Computed values

Formula & Space group & Case & Method & Remark & Result \\
\hline
ZrCrSb & Pnma, no. 62 & - & HSE06 & - & ΔH_f -0.54 eV per atom \\
Ta2WZrSe8 & P-6m2 & - & r²SCAN+D3(BJ) & - & D(E) averaged from about 0.4 eV below to about 0.4 eV above E_F 0.399 states/eV per atom \\
SrRuTeO6 & P312 & -0.75% biaxial strain in the (0001) plane & r2SCAN & - & maximum spin magnetic moment on a single atom 1.294 μ_B; strain energy E_s 1.469 meV per atom; ⟨σ_∥⟩ (tension positive) -2.221 GPa \\
Cd7In3O2 & Cmmm, no. 65 & - & mBEEF & doubtful: it includes the strain energy of another functional's geometry & ΔH_f -0.21 eV per atom \\
GaAl2P3 & P3m1, no. 156 & +1.6% uniaxial strain along [0001] & GFN1-xTB (tight binding) & without LO-TO splitting & highest-frequency Γ mode without LO–TO splitting 377 1/cm \\
AgSnAs & R-3m, no. 166 & - & SCAN & - & D(E) averaged from about 0.2 eV below to about 0.2 eV above E_F 0.278 states/eV per atom \\
GdSn3 & P4/mmm, no. 123 & -1.5% uniaxial strain along [110], other dimensions held & PBEsol+U+SOC & - & D(E) averaged from about 0.4 eV below to about 0.4 eV above E_F 0.473 states/eV per atom; maximum spin magnetic moment on a single atom 6.904 μ_B; maximum absolute site-resolved orbital moment m_orb 0.004 μ_B \\
Sc3Rh2Pt & P4/mmm, no. 123 & -3% biaxial strain in the (001) plane & HISS & doubtful: the k-mesh, or the interpolation on it, may be too coarse & D(E) averaged from about 0.2 eV below to about 0.2 eV above E_F 0.381 states/eV per atom; strain energy E_s 30.40 meV per atom; ⟨σ_∥⟩ (tension positive) -0.937 GPa \\